Calculated properties

[r2SCAN molecular dynamics] (110) face of silicon with every top atom singly terminated by hydrogen and a subsequent HCl loading of 0.8 nm⁻², recoil ejection of SiCl from the surface, single 10.49 eV recoil event, entire SiCl fragment knocked perpendicularly away from the surface, initially held by 3 Si–Si bonds with its Si atom 2.59 Å lower than the highest atom, lateral cell area 1.25 nm², 0 K: F_restoring on SiCl at t = 120.4 fs = 0.44 eV/Å, F_restoring on SiCl at t = 182 fs = 0.14 eV/Å